Computed values

decomposition of surface-bound CF3C(O)2CC(CF3)O to surface-bound CF3C(O)CC(CF3)O and oxygen adatom on Ir(100) by harmonic transition-state theory on r2SCAN+rVV10//rev-vdW-DF2 (remark: the same calculation in rev-vdW-DF2 missed its lab check on barriers) -> log10 of the forward rate constant in s⁻¹ at 200 °C 10.3, log10 of the forward rate constant in s⁻¹ at 300 °C 10.9, log10 of the forward rate constant in s⁻¹ at 400 °C 11.3, log10 of the reverse rate constant in s⁻¹ at 300 °C, per site at unit coverages 4.3
the reaction H2* → 2 H* on Mo(110) precovered with 1.8 CH2CHCHCH2 per nm², 1.12 nm² cell by harmonic transition-state theory on rev-vdW-DF2 (remark: this method missed its lab check on clean surfaces' barriers; the layer has a lower arrangement that the search missed) -> log10 of the forward rate constant in s⁻¹ at 200 °C 11.9, log10 of the forward rate constant in s⁻¹ at 300 °C 12.1, log10 of the forward rate constant in s⁻¹ at 400 °C 12.3, log10 of the reverse rate constant in s⁻¹ at 300 °C, per site at unit coverages 2.5, log10 γ (reaction probability per gas-phase collision with the surface, no blocking by the layer, 300 °C) 0.0
the reaction CO* → C* + O* on Rh(211) precovered with 9.4 CO per nm², 1.07 nm² cell by harmonic transition-state theory on optB88-vdW//rev-vdW-DF2 (remark: the same calculation in rev-vdW-DF2 missed its lab check on clean surfaces' barriers; the barrier may be too high, as the path starts above the reactants' lowest state) -> log10 of the forward rate constant in s⁻¹ at 200 °C -15.5, log10 of the forward rate constant in s⁻¹ at 300 °C -10.6, log10 of the forward rate constant in s⁻¹ at 400 °C -7.1, log10 of the reverse rate constant in s⁻¹ at 300 °C, per site at unit coverages 0.1, log10 γ (reaction probability per gas-phase collision with the surface, no blocking by the layer, 300 °C) -14.3
elementary step CH3* → CH2* + H* over Ru(10-15) in the presence of 7.4 preadsorbed CH3 species per nm², cell cross-section 1.35 nm^2 by harmonic transition-state theory on optB88-vdW//rev-vdW-DF2 (remark: the same calculation in rev-vdW-DF2 missed its lab check on clean surfaces' barriers) -> log10 of the forward rate constant in s⁻¹ at 200 °C 9.2, log10 of the forward rate constant in s⁻¹ at 300 °C 9.8, log10 of the forward rate constant in s⁻¹ at 400 °C 10.3, log10 of the reverse rate constant in s⁻¹ at 300 °C, per site at unit coverages 7.8